DFT (r2SCAN) gives GdIr3Be2 (P6/mmm) a shear modulus μ of 82 GPa and a tensile modulus of 215 GPa. G₀W₀@r2SCAN gives ordered Ba0.5Sr0.5O (P4/nmm) a lowest direct QP gap from one-shot GW starting from r2SCAN of 3.99 eV and a G₀W₀/r²SCAN gap difference Eg(direct) − Eg(fundamental) of 0.01 eV. DFT (PBE) predicts that dichromium trisulfide (Cr2S3) (Fddd) has a ΔHf of -0.69 eV per atom. Experiment gives Cr2S3 (phase not stated) a formation enthalpy of -0.8961 eV/atom (298.15 K). hybrid DFT (HSE06) predicts that CsCuSe (Cmcm) has a computed direct band gap of 2.67 eV. DFT (r2SCAN) predicts that AgTcO(PO4) (Pna21) has a ρ_calc of 5.25 g/cm3 and an atomization energy per atom of 4.98 eV per atom. DFT (r2SCAN) gives NiMnO3 (R3c) a maximum on-site magnetic moment of 2.44 Bohr magnetons, a saturation magnetisation μ_0M_s of 0.25 T and an energy change from FM to the most stable non-FM ordering of -69 meV per magnetic atom. Experimentally, NiMnO3 (R-3) has an ordered moment of 2.2 μB (for Mn, neutron diffraction). Experimentally, NiMnO3 (ilmenite, R-3) has a saturation magnetisation of 0.126 T (298 K). DFT (r2SCAN) predicts that FeF3 (Pm-3m) has an Eg (r2SCAN starting point of G0W0) of 3.12 eV. DFT (r2SCAN) predicts that YAgO2 (P6_3/mmc) has a computed E_gap of 2.90 eV. DFT (r2SCAN) gives CaLaNiO4 (P4/mmm) a ρ_calc of 5.85 g/cm3, an energy above the lowest-energy combination of other phases of 43 meV atom⁻¹, an atomization energy per atom of 5.80 eV per atom and a density of states at the Fermi level of 0.07 per eV per atom. DFT (PBE) gives LiBaVO4 (P63) an atomic volume of 15.8 Å³ per atom. DFT (r2SCAN) predicts that LiFe6PdN2 (P4/mmm) has a ρ_calc of 7.15 g/cm3, an energy above the lowest-energy combination of other phases of 33 meV atom⁻¹, an atomization energy per atom of 4.50 eV per atom and a density of states at the Fermi level of 0.45 per eV per atom. a learned potential gives Ba2FeSnO6 (I4mm) (pair: Fe Sn) a minimum MLIP antisite pair formation energy (cells relaxed with the MLIP, not with DFT) of -0.59 eV and a MLIP energy of the most stable alternative ordering relative to the crystal (smallest cells, or any cell if clearly below the crystal, relaxed with the MLIP but not DFT) of -26 meV atom⁻¹. DFT (r2SCAN) gives LaRhZn2 (Cmcm) a shear modulus μ of 20 GPa and a tensile modulus of 56 GPa. DFT (r2SCAN) predicts that EuB2O3F2 (Pmn2_1) has an atomic volume of 9.8 Å³ per atom. hybrid DFT (HSE06) predicts that Rb2Mg3GeP4 (C222) has a computed E_gap of 1.64 eV. DFT (r2SCAN) predicts that PtMoO4 (C2/c) has a magnetic moment per atom of 0.00 μB/atom. r2SCAN+rVV10 predicts that zirconium(II) iodide (ZrI2) (R3m) has a ρ_calc of 6.18 g/cm3, an energy above the lowest-energy combination of other phases of 24 meV atom⁻¹ and an atomization energy per atom of 3.99 eV per atom. DFT (r2SCAN) predicts that TaBe4C3 (R-3m) has a ΔHf of -0.36 eV per atom. r2SCAN+U predicts that Ba4Fe3O8 (I4/mmm) has an atomic volume of 15.7 Å³ per atom. DFT (r2SCAN) gives KBS2O8 (C2) a ΔHf of -1.75 eV per atom. r2SCAN+rVV10 predicts that beryllia (BeO) (P6_3/mmc) has a shear modulus μ of 78.2 GPa and a tensile modulus of 190 GPa. When BeO (P63mc) is measured, the Young's modulus is 310 GPa (ceramic). When BeO (bromellite, P63mc) is measured, the shear modulus is 162 GPa (298 K). hybrid DFT (HSE06) gives Rb2HgF4 (Amm2) a computed direct band gap of 4.43 eV and a ρ_calc of 5.42 g/cm3. hybrid DFT (HSE06) predicts that MgMn4Se5 (I-4) has a magnetic moment per atom of 0.00 μB/atom. r2SCAN+U gives NiZrF6 (R-3) a maximum on-site magnetic moment of 1.77 Bohr magnetons, a saturation magnetisation μ_0M_s of 0.00 T and an energy change from FM to the most stable non-FM ordering of -1.4 meV per magnetic atom. DFT (r2SCAN) gives VCo3B2 (P6/mmm) (no spin) a computed E_gap of 0.00 eV. DFT (PBE) predicts that Tl2ZnI4 (P2_1) has a ρ_calc of 5.09 g/cm3, an energy above the lowest-energy combination of other phases of 1 meV atom⁻¹ and an atomization energy per atom of 2.14 eV per atom. DFT (r2SCAN) gives CoZn2As (P4_2/mnm) an atomic volume of 15.5 Å³ per atom. DFT (r2SCAN) gives KTlTe2 (I4/mcm) a ρ_calc of 5.79 g/cm3, an energy above the lowest-energy combination of other phases of 6 meV atom⁻¹ and an atomization energy per atom of 2.54 eV per atom. DFT (r2SCAN) predicts that La5Re2O12 (Cmmm) has an atomic volume of 15.3 Å³ per atom. DFT (r2SCAN) gives Rh2TiGa (Fm-3m) an atomic volume of 14.1 Å³ per atom. r2SCAN+rVV10 predicts that vanadium phosphorus trisulfide (VPS3) (R-3) has an atomic volume of 19.2 Å³ per atom. r2SCAN+rVV10 gives Bi4B4O3F6 (R32) (no spin) a ρ_calc of 5.57 g/cm3 and an atomization energy per atom of 5.02 eV per atom.